First-principles data

Task: estimate the HSE06 result for Ge_La in hexagonal lanthanum oxide (P-3m1) (charge 0, spin 1/2, about C3v symmetry, nucleus: La with 7 O at 2.39 to 2.74 Å, 5.78 Å from the atom with the most spin, mean of 3 alike) (remark: this charge is never the stable one; the isotropic part lacks core polarization).
Answer: isotropic ¹³⁹La hyperfine coupling a 7.02 MHz and axial ¹³⁹La hyperfine coupling b (A∥ = a + 2b) 0.44 MHz